Computed values

Interstitial H next to interstitial O in alpha-quartz SiO2 in P3221 (charge -1) was studied in r2SCAN (remark: such values missed their lab check), where its initial-state O 1s binding-energy shift from the perfect crystal (one atom 0.6 Å from the defect's centre) equals -2.09 eV, its initial-state O 1s binding-energy shift from the perfect crystal (one atom 1.7 Å from the defect's centre) equals -2.49 eV, its initial-state O 1s binding-energy shift from the perfect crystal (one atom 2.5 Å from the defect's centre) equals -2.22 eV, its initial-state O 1s binding-energy shift from the perfect crystal (one atom 2.6 Å from the defect's centre) equals -1.65 eV, its initial-state O 1s binding-energy shift from the perfect crystal (one atom 2.7 Å from the defect's centre, the lower in value of 2 sorts there) equals -1.95 eV and its initial-state O 1s binding-energy shift from the perfect crystal (one atom 2.7 Å from the defect's centre, the higher in value of 2 sorts there) equals -1.01 eV.
A defect pair of substitutional nitrogen on the oxygen site and an oxygen vacancy defect (N_O–Vac_O) in monoclinic zirconium oxide (-1 charge state, on the oxygen site with 4 zirconium neighbors between 2.15 and 2.27 Å) was studied in r2SCAN (remark: such values missed their lab check), where its initial-state O 1s binding-energy shift from the perfect crystal (one atom 3.3 Å from the defect's centre) equals -0.24 eV, its initial-state O 1s binding-energy shift from the perfect crystal (one atom 3.9 Å from the defect's centre) equals -0.09 eV, its initial-state O 1s binding-energy shift from the perfect crystal (one atom 4.0 Å from the defect's centre) equals -0.17 eV and its initial-state O 1s binding-energy shift from the perfect crystal (one atom 5.4 Å from the defect's centre) equals -0.26 eV.
An oxygen vacancy defect (Vac_O) in cubic indium sesquioxide (charge state 0) was studied in r2SCAN (remark: such values missed their lab check; this charge is never the stable one in HSE06), where its initial-state O 1s binding-energy shift from the perfect crystal (mean over 3 atoms 2.7 Å from the defect's centre) equals 0.36 eV, its initial-state O 1s binding-energy shift from the perfect crystal (one atom 2.8 Å from the defect's centre) equals 0.31 eV, its initial-state O 1s binding-energy shift from the perfect crystal (one atom 2.9 Å from the defect's centre) equals 0.17 eV, its initial-state O 1s binding-energy shift from the perfect crystal (mean over 2 atoms 3.3 Å from the defect's centre, the lower in value of 2 sorts there) equals 0.08 eV, its initial-state O 1s binding-energy shift from the perfect crystal (mean over 2 atoms 3.3 Å from the defect's centre, the higher in value of 2 sorts there) equals 0.11 eV and its initial-state O 1s binding-energy shift from the perfect crystal (one atom 3.6 Å from the defect's centre, the lower in value of 2 sorts there) equals 0.01 eV.
The hydrogen interstitial (H_i) in cubic scandium(III) oxide (charge state +1) was studied in r2SCAN (remark: such values missed their lab check), where its initial-state O 1s binding-energy shift from the perfect crystal (one atom 1.0 Å from the defect's centre) equals 1.71 eV, its initial-state O 1s binding-energy shift from the perfect crystal (one atom 1.7 Å from the defect's centre) equals 0.54 eV, its initial-state O 1s binding-energy shift from the perfect crystal (mean over 2 atoms 2.6 Å from the defect's centre) equals 0.26 eV, its initial-state O 1s binding-energy shift from the perfect crystal (one atom 2.8 Å from the defect's centre) equals 0.22 eV, its initial-state O 1s binding-energy shift from the perfect crystal (one atom 3.2 Å from the defect's centre) equals 0.19 eV and its initial-state O 1s binding-energy shift from the perfect crystal (one atom 3.3 Å from the defect's centre) equals 0.24 eV.
Within r2SCAN, N on O's site next to interstitial Ga in beta-Ga2O3 in C2/m (charge +2, on the Ga site with 4 O at 1.84 to 1.87 Å and the O site with 3 Ga at 1.84 to 1.94 Å) (remark: such values missed their lab check) is found to have an initial-state O 1s binding-energy shift from the perfect crystal (mean over 2 atoms 2.3 Å from the defect's centre) of 0.51 eV, an initial-state O 1s binding-energy shift from the perfect crystal (one atom 2.4 Å from the defect's centre) of 0.70 eV, an initial-state O 1s binding-energy shift from the perfect crystal (mean over 2 atoms 3.0 Å from the defect's centre) of 1.39 eV, an initial-state O 1s binding-energy shift from the perfect crystal (mean over 2 atoms 3.2 Å from the defect's centre) of 0.69 eV, an initial-state O 1s binding-energy shift from the perfect crystal (one atom 3.3 Å from the defect's centre) of 1.40 eV and an initial-state O 1s binding-energy shift from the perfect crystal (one atom 3.7 Å from the defect's centre) of 0.46 eV.
Substitutional magnesium on the titanium site (Mg_Ti) in anatase titania in I41/amd (charge state 0) was studied in r2SCAN (remark: such values missed their lab check; metastable, as the same atoms form a lower defect), where its initial-state O 1s binding-energy shift from the perfect crystal (one atom 3.9 Å from the defect's centre) equals 2.08 eV.
A defect pair of substitutional silicon on the gallium site and a native oxygen interstitial (Si_Ga–O_i) in InGaZnO4 (indium gallium zinc oxide) in P2/m (ordered Ga and Zn rows, Q = -1, site: O, coordination: 2 × Ga (d = 1.89–1.90 Å) + 2 × Zn (d = 1.99–2.34 Å)) was studied in r2SCAN (remark: such values missed their lab check), where its initial-state O 1s binding-energy shift from the perfect crystal (one atom 3.0 Å from the defect's centre, the higher in value of 2 sorts there) equals -0.12 eV, its initial-state O 1s binding-energy shift from the perfect crystal (one atom 3.2 Å from the defect's centre) equals -0.29 eV, its initial-state O 1s binding-energy shift from the perfect crystal (one atom 3.5 Å from the defect's centre) equals -0.57 eV, its initial-state O 1s binding-energy shift from the perfect crystal (one atom 3.6 Å from the defect's centre) equals -0.63 eV, its initial-state O 1s binding-energy shift from the perfect crystal (one atom 3.8 Å from the defect's centre) equals -0.49 eV and its initial-state O 1s binding-energy shift from the perfect crystal (one atom 5.1 Å from the defect's centre) equals -0.57 eV.
Within r2SCAN, the copper interstitial (Cu_i) in monoclinic hafnium dioxide (charge state -1) (remark: such values missed their lab check) is found to have an initial-state O 1s binding-energy shift from the perfect crystal (one atom 2.0 Å from the defect's centre, the lower in value of 2 sorts there) of 0.04 eV, an initial-state O 1s binding-energy shift from the perfect crystal (one atom 2.0 Å from the defect's centre, the higher in value of 2 sorts there) of 0.43 eV, an initial-state O 1s binding-energy shift from the perfect crystal (one atom 2.4 Å from the defect's centre, the lower in value of 2 sorts there) of -0.33 eV, an initial-state O 1s binding-energy shift from the perfect crystal (one atom 2.4 Å from the defect's centre, the higher in value of 2 sorts there) of -0.04 eV, an initial-state O 1s binding-energy shift from the perfect crystal (one atom 2.8 Å from the defect's centre, the lower in value of 2 sorts there) of -0.22 eV and an initial-state O 1s binding-energy shift from the perfect crystal (one atom 2.8 Å from the defect's centre, the higher in value of 2 sorts there) of -0.14 eV.
Zn on Hf's site in HfSiO4 in I41/amd (charge -2) was studied in r2SCAN (remark: such values missed their lab check), where its initial-state O 1s binding-energy shift from the perfect crystal (mean over 4 atoms 2.1 Å from the defect's centre) equals -1.16 eV and its initial-state O 1s binding-energy shift from the perfect crystal (mean over 4 atoms 2.4 Å from the defect's centre) equals -1.29 eV.
C on O's site next to a vacancy of O in HfZrO4 in Pc (polar orthorhombic phase, Hf and Zr in alternate (001) planes, charge 0, on the O site with 2 Zr at 2.03 to 2.16 Å and 1 Hf at 2.13 Å and the O site with 2 Zr at 2.04 to 2.16 Å and 1 Hf at 2.13 Å) was studied in r2SCAN (remark: such values missed their lab check), where its initial-state O 1s binding-energy shift from the perfect crystal (one atom 3.2 Å from the defect's centre) equals 0.09 eV, its initial-state O 1s binding-energy shift from the perfect crystal (one atom 3.3 Å from the defect's centre) equals 0.31 eV, its initial-state O 1s binding-energy shift from the perfect crystal (one atom 3.5 Å from the defect's centre) equals 0.14 eV, its initial-state O 1s binding-energy shift from the perfect crystal (one atom 3.7 Å from the defect's centre) equals 0.04 eV, its initial-state O 1s binding-energy shift from the perfect crystal (one atom 3.8 Å from the defect's centre) equals 0.31 eV and its initial-state O 1s binding-energy shift from the perfect crystal (one atom 5.2 Å from the defect's centre) equals 0.30 eV.
The carbon interstitial (C_i) in alpha-aluminium oxide (charge state +2) was studied in r2SCAN (remark: such values missed their lab check; metastable, as the same atoms form a lower defect), where its initial-state O 1s binding-energy shift from the perfect crystal (one atom 3.0 Å from the defect's centre) equals 0.82 eV, its initial-state O 1s binding-energy shift from the perfect crystal (one atom 3.5 Å from the defect's centre) equals 1.02 eV, its initial-state O 1s binding-energy shift from the perfect crystal (one atom 3.8 Å from the defect's centre) equals 1.13 eV, its initial-state O 1s binding-energy shift from the perfect crystal (one atom 3.9 Å from the defect's centre) equals 1.11 eV and its initial-state O 1s binding-energy shift from the perfect crystal (one atom 4.1 Å from the defect's centre) equals 1.02 eV.
Within r2SCAN, a defect pair of substitutional fluorine on the oxygen site and the hydrogen interstitial (F_O–H_i) in cubic yttrium(III) oxide (charge state 0) (remark: such values missed their lab check) is found to have an initial-state O 1s binding-energy shift from the perfect crystal (one atom 4.5 Å from the defect's centre, the higher in value of 2 sorts there) of 0.17 eV, an initial-state O 1s binding-energy shift from the perfect crystal (mean over 2 atoms 5.6 Å from the defect's centre) of 0.20 eV and an initial-state O 1s binding-energy shift from the perfect crystal (one atom 6.0 Å from the defect's centre) of 0.17 eV.
Substitutional cadmium on the tin site (Cd_Sn) in rutile stannic oxide in P42/mnm (charge state -2) was studied in r2SCAN (remark: such values missed their lab check), where its initial-state O 1s binding-energy shift from the perfect crystal (mean over 4 atoms 2.2 Å from the defect's centre, the lower in value of 2 sorts there) equals -1.62 eV, its initial-state O 1s binding-energy shift from the perfect crystal (mean over 2 atoms 2.2 Å from the defect's centre, the higher in value of 2 sorts there) equals -1.43 eV and its initial-state O 1s binding-energy shift from the perfect crystal (mean over 4 atoms 3.6 Å from the defect's centre) equals -0.62 eV.
A defect pair of a beryllium vacancy defect and the hydrogen interstitial (Vac_Be–H_i) in wurtzite beryllia (charge state -1) was studied in r2SCAN (remark: such values missed their lab check), where its initial-state O 1s binding-energy shift from the perfect crystal (one atom 1.3 Å from the defect's centre) equals 0.66 eV, its initial-state O 1s binding-energy shift from the perfect crystal (mean over 3 atoms 1.9 Å from the defect's centre) equals -1.98 eV and its initial-state O 1s binding-energy shift from the perfect crystal (one atom 2.6 Å from the defect's centre) equals -0.62 eV.
Within r2SCAN, a defect pair of substitutional indium on the zinc site and an oxygen vacancy defect (In_Zn–Vac_O) in zincite (zinc(II) oxide) (charge state +1) (remark: such values missed their lab check) is found to have an initial-state O 1s binding-energy shift from the perfect crystal (mean over 3 atoms 2.6 Å from the defect's centre) of 0.57 eV, an initial-state O 1s binding-energy shift from the perfect crystal (one atom 3.0 Å from the defect's centre) of 0.59 eV, an initial-state O 1s binding-energy shift from the perfect crystal (mean over 3 atoms 3.3 Å from the defect's centre) of 0.50 eV, an initial-state O 1s binding-energy shift from the perfect crystal (mean over 2 atoms 3.7 Å from the defect's centre) of 0.54 eV and an initial-state O 1s binding-energy shift from the perfect crystal (mean over 2 atoms 3.8 Å from the defect's centre) of 0.51 eV.
Within r2SCAN, N on O's site in rhombohedral LaAlO3 in R-3c (charge -1) (remark: such values missed their lab check) is found to have an initial-state O 1s binding-energy shift from the perfect crystal (mean over 2 atoms 2.7 Å from the defect's centre) of -0.18 eV, an initial-state O 1s binding-energy shift from the perfect crystal (mean over 6 atoms 2.8 Å from the defect's centre) of -0.17 eV, an initial-state O 1s binding-energy shift from the perfect crystal (one atom 3.6 Å from the defect's centre) of -0.09 eV and an initial-state O 1s binding-energy shift from the perfect crystal (one atom 3.8 Å from the defect's centre) of -0.19 eV.
Within r2SCAN, substitutional germanium on the lanthanum site (Ge_La) in hexagonal lanthanum(III) oxide (charge state +1) (remark: such values missed their lab check) is found to have an initial-state O 1s binding-energy shift from the perfect crystal (one atom 1.8 Å from the defect's centre, the lower in value of 2 sorts there) of 0.94 eV, an initial-state O 1s binding-energy shift from the perfect crystal (mean over 3 atoms 1.8 Å from the defect's centre, the higher in value of 2 sorts there) of 1.06 eV and an initial-state O 1s binding-energy shift from the perfect crystal (mean over 3 atoms 3.6 Å from the defect's centre) of -0.26 eV.
Within r2SCAN, a germanium vacancy defect (Vac_Ge) in tetragonal germanium oxide (charge state -4) (remark: such values missed their lab check) is found to have an initial-state O 1s binding-energy shift from the perfect crystal (mean over 4 atoms 2.0 Å from the defect's centre, the lower in value of 2 sorts there) of -3.11 eV, an initial-state O 1s binding-energy shift from the perfect crystal (mean over 2 atoms 2.0 Å from the defect's centre, the higher in value of 2 sorts there) of -2.70 eV, an initial-state Ge 2p binding-energy shift from the perfect crystal (mean over 2 atoms 2.7 Å from the defect's centre) of -1.86 eV and an initial-state Ge 2p binding-energy shift from the perfect crystal (mean over 8 atoms 3.4 Å from the defect's centre) of -1.39 eV.
Substitutional phosphorus on the silicon site (P_Si) in sinoite (disilicon dinitride oxide) (charge state -1) was studied in r2SCAN (remark: such values missed their lab check), where its initial-state O 1s binding-energy shift from the perfect crystal (one atom 4.0 Å from the defect's centre) equals -0.96 eV, its initial-state O 1s binding-energy shift from the perfect crystal (one atom 4.4 Å from the defect's centre) equals -1.07 eV, its initial-state N 1s binding-energy shift from the perfect crystal (one atom 5.0 Å from the defect's centre) equals -1.02 eV and its initial-state N 1s binding-energy shift from the perfect crystal (one atom 5.1 Å from the defect's centre) equals -0.96 eV.